First-principles data

layered hexagonal AlN (space group P63/mmc) / DFT (LDA) / E<sub>f</sub>: -1.69 eV atom⁻¹ [experiment: AlN (P63mc): formation enthalpy = -76.1 kcal/mol, or -1.65 eV/atom (298 K, dissociation pressure)]
orthorhombic WSb<sub>2</sub> (space group Pnnm) / DFT-PBE (remark: doubtful: it includes the strain energy of another functional's geometry) / E<sub>f</sub>: 0.40 eV atom⁻¹
orthorhombic AgCuIn<sub>2</sub>Se<sub>4</sub> (space group Aem2) / DFT-PBEsol / E<sub>f</sub>: -0.32 eV atom⁻¹
trigonal Ta<sub>2</sub>MoC<sub>3</sub> (space group P-3m1) / MS2 (remark: doubtful: it includes the strain energy of another functional's geometry) / E<sub>f</sub>: -0.30 eV atom⁻¹